1. hydrogen interstitial (H_i) in amorphous Ga-Zn oxide with Ga:Zn = 2:1, average over samples: HSE06 + transition-state theory with r2SCAN prefactors (remark: a learned potential made the glass; the activation energy is too high, to judge by measurements) log10 of the defect diffusion coefficient in cm²/s at 100 °C, with the Fermi level at the CBM and trapping at charge -1 -19.0, log10 of the defect diffusion coefficient in cm²/s at 200 °C, with the Fermi level at the CBM and trapping at charge -1 -15.2, log10 of the defect diffusion coefficient in cm²/s at 300 °C, with the Fermi level at the CBM and trapping at charge -1 -12.8, log10 of the defect diffusion coefficient in cm²/s at 400 °C, with the Fermi level at the CBM and trapping at charge -1 -11.1
2. hydrogen interstitial defect in amorphous In-Ga-Zn oxide of metal composition In:Ga:Zn = 3:1:2, average over samples: HSE06 + transition-state theory with r2SCAN prefactors (remark: a learned potential made the glass; the activation energy is too high, to judge by measurements) log10 of the defect diffusion coefficient in cm²/s at 100 °C, with the Fermi level at the CBM and trapping at charge -1 -18.0, log10 of the defect diffusion coefficient in cm²/s at 200 °C, with the Fermi level at the CBM and trapping at charge -1 -14.5, log10 of the defect diffusion coefficient in cm²/s at 300 °C, with the Fermi level at the CBM and trapping at charge -1 -12.2, log10 of the defect diffusion coefficient in cm²/s at 400 °C, with the Fermi level at the CBM and trapping at charge -1 -10.6
3. interstitial H in a-InGaZnO₄ at a reduced density of 5.53 g/cm³, number of atoms: 168, sample index: 1: HSE06 (relaxed in HSE06) + transition-state theory with r2SCAN prefactors (remark: a learned potential made the glass; the activation energy is too high, to judge by measurements; the highest saddle's energy is only estimated) log10 diffusion coefficient (cm²/s) of the defect with charge +1 at T = 100 °C -16.5, log10 diffusion coefficient (cm²/s) of the defect with charge +1 at T = 200 °C -13.2, log10 diffusion coefficient (cm²/s) of the defect with charge +1 at T = 300 °C -11.1, log10 diffusion coefficient (cm²/s) of the defect with charge +1 at T = 400 °C -9.6
4. hydrogen interstitial (H_i) in amorphous In-Zn oxide with In:Zn = 2:1, number of atoms: 168, sample index: 3: HISS + transition-state theory with r2SCAN prefactors (remark: a learned potential made the glass; the activation energy is too high, to judge by measurements) log10 diffusion coefficient (cm²/s) of the defect with charge +1 at T = 100 °C -25.9, log10 diffusion coefficient (cm²/s) of the defect with charge +1 at T = 200 °C -20.8, log10 diffusion coefficient (cm²/s) of the defect with charge +1 at T = 300 °C -17.5, log10 diffusion coefficient (cm²/s) of the defect with charge +1 at T = 400 °C -15.2
5. vacant O site in amorphous In–Ga–Zn oxide (In:Ga:Zn = 1:3:6), number of atoms: 154, sample index: 3: HSE06 + transition-state theory with r2SCAN prefactors (remark: a learned potential made the glass; not checked against measurements) log10 of the defect diffusion coefficient in cm²/s at 100 °C, with the Fermi level at the CBM and trapping at charge 0 -24.1, log10 of the defect diffusion coefficient in cm²/s at 200 °C, with the Fermi level at the CBM and trapping at charge 0 -18.9, log10 of the defect diffusion coefficient in cm²/s at 300 °C, with the Fermi level at the CBM and trapping at charge 0 -15.4, log10 of the defect diffusion coefficient in cm²/s at 400 °C, with the Fermi level at the CBM and trapping at charge 0 -13.0
6. interstitial H in amorphous In-Ga oxide (In:Ga = 3:1), 180-atom sample no. 2: HISS + transition-state theory with r2SCAN prefactors (remark: a learned potential made the glass; the activation energy is too high, to judge by measurements) log10 diffusion coefficient (cm²/s) of the defect with charge +1 at T = 100 °C -18.3, log10 diffusion coefficient (cm²/s) of the defect with charge +1 at T = 200 °C -14.8, log10 diffusion coefficient (cm²/s) of the defect with charge +1 at T = 300 °C -12.4, log10 diffusion coefficient (cm²/s) of the defect with charge +1 at T = 400 °C -10.8
7. vacant O site in amorphous In–Ga–Zn oxide (In:Ga:Zn = 2:1:1), average over samples: HSE06 (relaxed in HSE06) + transition-state theory with r2SCAN prefactors (remark: a learned potential made the glass; not checked against measurements) log10 of the defect diffusion coefficient in cm²/s at 100 °C, with the Fermi level at the CBM and trapping at charge 0 -19.1, log10 of the defect diffusion coefficient in cm²/s at 200 °C, with the Fermi level at the CBM and trapping at charge 0 -15.4, log10 of the defect diffusion coefficient in cm²/s at 300 °C, with the Fermi level at the CBM and trapping at charge 0 -12.9, log10 of the defect diffusion coefficient in cm²/s at 400 °C, with the Fermi level at the CBM and trapping at charge 0 -11.3
8. O-vacancy defect in an a-In-Zn-O film composition of In:Zn = 5:1 (atomic), average over samples: HSE06 (relaxed in HSE06) + transition-state theory with r2SCAN prefactors (remark: a learned potential made the glass; not checked against measurements) log10 of the defect diffusion coefficient in cm²/s at 100 °C, with the Fermi level at the CBM and trapping at charge 0 -17.1, log10 of the defect diffusion coefficient in cm²/s at 200 °C, with the Fermi level at the CBM and trapping at charge 0 -13.8, log10 of the defect diffusion coefficient in cm²/s at 300 °C, with the Fermi level at the CBM and trapping at charge 0 -11.6, log10 of the defect diffusion coefficient in cm²/s at 400 °C, with the Fermi level at the CBM and trapping at charge 0 -10.1